Computed values

zircon-type LuO4V / r²SCAN / ε_s: 11.6
AgBa4Li3Sb4 (space group Imm2) / PBEsol (remark: doubtful) / ε_s: 24.0